(OH + H)/Si(100)-(2×1) (one pair per dimer, all OH on one side of the row), O atom (in CO; bonded to C) of reacted CO (inserted into a surface Si-Si bond), adsorption density 0.85 nm⁻² by r2SCAN+rVV10 (remark: other products may be lower) → bond length O-C 1.22 Å, height above the adsorbate-free surface's top heavy atom 0.7 Å
dehydrated amorphous SiO2 with strained, exposed Si sites and 1.4 free OH/nm², O atom (in C2H3O2; bonded to C, and to Si of the surface) of reacted acetic acid (split into C2H3O2 (on Si) and H (on O)), adsorption density 0.69 nm⁻² by r2SCAN+rVV10 (remark: one small patch, and a learned potential made the glass; the surface is metastable, as it has a lower form; other products may be lower) → bond length O-C 1.36 Å, bond length O-Si (to the surface) 1.66 Å, height above the adsorbate-free surface's top heavy atom 0.5 Å
Ru(0001), with a full layer of H in fcc hollows, O atom (bonded to C) of intact adsorbed CO, coverage 0.99 per nm² by r2SCAN+rVV10 → bond length O-C 1.15 Å, height above the adsorbate-free surface's top heavy atom 3.5 Å
bare CoSi2(111), ending in a Si-Co-Si trilayer, O atom (bonded to C, and to Si and Co of the surface) of intact adsorbed HCHO, coverage 0.91 per nm² by r2SCAN+rVV10 → bond length O-C 1.46 Å, bond length O-Si (to the surface) 1.74 Å, bond length O-Co (to the surface) 2.02 Å, height above the adsorbate-free surface's top heavy atom 1.1 Å
bare Ir(111) slab, O atom (bonded to C, and to Ir of the surface) of intact adsorbed CF3COOH, adsorption density 0.98 nm⁻² by r2SCAN+rVV10 → bond length O-C 1.34 Å, bond length O-Ir (to the surface) 2.05 Å, height above the adsorbate-free surface's top heavy atom 2.0 Å
bare Cu(111) slab, O atom (in CO; bonded to C) of reacted Cr(CO)6 (split into C5CrO5 (on Cu) and CO (on Cu)), adsorption density 1.14 nm⁻² by r2SCAN+rVV10 (remark: other products may be lower) → bond length O-C 1.14 Å, height above the adsorbate-free surface's top heavy atom 3.1 Å
bare, unpassivated (001) surface of the monoclinic polymorph of HfO2, O atom (in CH3O; bonded to C, and to Hf of the surface; accepting an H bond from O) of reacted MeOH (split into CH3O (on Hf) and H (on O)), adsorption density 0.95 nm⁻² by r2SCAN+rVV10 (remark: the surface is metastable, as it has a lower form; other products may be lower) → bond length O-C 1.42 Å, bond length O-Hf (to the surface) 1.95 Å, hydrogen-bond length from H to its acceptor (accepted from O) 1.97 Å, height above the adsorbate-free surface's top heavy atom 0.7 Å
Mo(110)-(2×1) with 0.5 ML of O in threefold hollow sites, O atom (bonded to C and Al, and to 2 Mo of the surface) of intact adsorbed AlMe2(OiPr), adsorption density 0.89 nm⁻² by r2SCAN+rVV10 (remark: at best metastable, as a reacted form is lower) → bond length O-C 1.49 Å, bond length O-Al 1.91 Å, shortest bond length O-Mo (to the surface) 2.29 Å, longest bond length O-Mo (to the surface) 2.34 Å, height above the adsorbate-free surface's top heavy atom 0.9 Å
clean NiSi(010) surface (indexed in Pnma with b as the shortest axis), O atom (bonded to C, and to Si of the surface) of intact adsorbed acetone, adsorption density 0.89 nm⁻² by r2SCAN+rVV10 (remark: the thin slab distorts; the surface is metastable, as it has a lower form) → bond length O-C 1.45 Å, bond length O-Si (to the surface) 1.66 Å, height above the adsorbate-free surface's top heavy atom 1.5 Å
clean surface of InGaZnO4 in the amorphous phase, O atom (bonded to C) of intact adsorbed CO, adsorption density 0.86 nm⁻² by r2SCAN+rVV10 (remark: one small patch, and a learned potential made the glass; a bond of the surface opens) → bond length O-C 1.20 Å, height above the adsorbate-free surface's top heavy atom 1.0 Å
a-Al2O3 with OH coverage of 7.2 nm⁻², O atom (bonded to C, and to Al of the surface) of intact adsorbed tBuCOOH, adsorption density 0.90 nm⁻² by r2SCAN+rVV10 (remark: one small patch, and a learned potential made the glass; the surface is metastable, as it has a lower form) → bond length O-C 1.24 Å, bond length O-Al (to the surface) 1.93 Å, height above the adsorbate-free surface's top heavy atom -0.1 Å
a-Si3N4 surface at coverages of 4.3 nm⁻² for NH2 and 4.3 nm⁻² for NH, O atom (in C4H8O; bonded to C, and to Si of the surface) of reacted butanal (inserted into a surface Si-N bond), adsorption density 0.86 nm⁻² by r2SCAN+rVV10 (remark: one small patch, and a learned potential made the glass; the surface is metastable, as it has a lower form; other products may be lower) → bond length O-C 1.44 Å, bond length O-Si (to the surface) 1.67 Å, height above the adsorbate-free surface's top heavy atom -0.6 Å